Task: estimate the MACE-MPA-0 (machine-learned potential) result for HfTiWN3 (I4mm).
Answer: lowest optical phonon frequency at Γ (imaginary shown as negative) 72.30 1/cm